Computed values

HSE06 run on In3BP3As (space group No. 38) (remark: doubtful: it includes the strain energy of another functional's geometry) finished: heat of formation = -0.01 eV/atom
PBEsol run on Pb2ScBiSn2O9 (space group No. 65) finished: heat of formation = -1.73 eV/atom
PBEsol run on RuCo2AgCu4 (space group No. 166) finished: heat of formation = 0.35 eV/atom
HSE06 run on Ti8Fe6IrPt (space group No. 139) finished: heat of formation = -0.21 eV/atom
PBEsol run on V2Fe3Ni3 (space group No. 47) (remark: doubtful) finished: heat of formation = -0.19 eV/atom
PBEsol run on ZrPdAgTl (space group No. 216) finished: heat of formation = -0.29 eV/atom
PBEsol run on Mg2Pb3S3Se2 (space group Imm2) finished: heat of formation = -0.81 eV/atom
r2SCAN run on VFeCoGe (space group No. 99) finished: heat of formation = -0.04 eV/atom
PBEsol run on Ruddlesden-Popper Ba2ZrO4 (space group I4/mmm) finished: heat of formation = -3.19 eV/atom
rev-vdW-DF2 run on SnBiTe3 (space group No. 148) finished: heat of formation = -0.16 eV/atom
rev-vdW-DF2 run on MgAl2S4 (space group No. 166) finished: heat of formation = -1.33 eV/atom
PBEsol run on Ti3Co2PtSi3 (space group No. 8) finished: heat of formation = -0.53 eV/atom